{"formula": "Sc2O", "sg": "No. 186", "case": "constrained to the Sc2N lattice", "xc": "r2SCAN+D3(BJ)", "density of states within about 0.2 eV of the Fermi energy [states/eV per atom]": 0.883}